Formula; Symmetry; Method; ΔE_f [eV/atom]
BaCa2Al2Ga2; R-3m; PET-OMat-S (machine-learned potential); -0.31